With r²SCAN+rVV10, we obtain for a vacuum-separated Hf0.5Zr0.5O2 (001) slab containing 6 cation planes and constructed from the antipolar orthorhombic structure (space group Pbca) (indexed on a 10.0 × 5.2 × 5.1 Å cell, Hf and Zr in alternate planes, bare, doped with 2 La for Hf and 1 O vacancy per 53 Å² cell, dopants in the second cation layer) (remark: this method missed its lab check; the doped film is only metastable with the dopants in the middle) an energy of segregation from the slab's innermost layers (negative when energetically favourable) of -0.679 eV per La.
With r²SCAN on r²SCAN+rVV10 geometries, we obtain for a freestanding (-111)-oriented monoclinic HfO2 (P21/c) thin film with a thickness of 6 cation layers (bare, doped with 2 La for Hf and 1 O vacancy per 44 Å² cell, dopants in the second cation layer) (remark: the same calculation in r2SCAN+rVV10 missed its lab check; includes a move of the O vacancy to the surface) an energy of segregation from the slab's innermost layers (negative when energetically favourable) of -0.304 eV per La.